Calculations on an atomically thin sheet of Bi₂SeTe₂ with GGA-PBE (remark: doubtful) yield an electron affinity χ of 4.91 eV.
With r²SCAN, we obtain for Nb₂TiN₃ [No. 12] (chemically ordered, C2/m) an atomic volume of 10.3 Å3/atom.
Calculations on Co₂Ru₂NbTa [No. 44] with GGA-PBEsol yield a ΔEf of -0.14 eV atom⁻¹.
Calculations on GaBBi2 [P3m1] with PET-MAD-S 1.6 (machine-learned potential) yield a shear modulus (VRH average) of 30.42 GPa, a VRH Young's modulus of 75.71 GPa, a C11 of 85.19 GPa, a C12 of 26.29 GPa, a C13 of 26.60 GPa and a C33 of 120.2 GPa.